Calculated properties

L12 Mn₃Ge, substitutional cadmium impurity at the manganese site (Cd_Mn), 1-in-24 replacement; DFT-HSE06 (remark: doubtful: it includes the strain energy of another functional's geometry); substitution energy -0.37 eV
Ti₂InN in R3̄m, substitutional gallium impurity at the indium site (Ga_In), 1-in-7 replacement; DFT-r2SCAN; substitution energy -0.28 eV
Ba₄LaRu₃O₁₂ in C2/m, substitutional manganese impurity at the ruthenium site (Mn_Ru) (site 1 of 2), 1-in-6 replacement; DFT-PBEsol; substitution energy -2.06 eV
tetragonal silicon(IV) sulfide in I4̄2d, substitutional manganese impurity at the silicon site (Mn_Si), 1-in-8 replacement; DFT-HSE06 (remark: doubtful: it includes the strain energy of another functional's geometry); substitution energy 2.37 eV
Ti3Ta4VC4 in P3m1, Hf substituting for Ti (site 1 of 3), 1 in 12; DFT-HSE06; substitution energy 0.20 eV
Zn₂Sn₂PAs₃ in C2, substitutional germanium impurity at the phosphorus site (Ge_P), 1-in-4 replacement; DFT (LDA); substitution energy 0.99 eV
Co₃ZnGa₂ in P4/mmm, substitutional iron impurity at the cobalt site (Fe_Co) (next to 8 Ga), 1-in-12 replacement; DFT-PBEsol; substitution energy 0.45 eV
AuCu₇Sn₈ in P2/m, substitutional arsenic impurity at the tin site (As_Sn) (site 3 of 3), 1-in-16 replacement; DFT-r2SCAN; substitution energy 0.25 eV